DFT results

orthorhombic Fe₄O₅Cl₂ in Immm, No. 71 by r2SCAN+U+rVV10 → density 3.71 g/cm³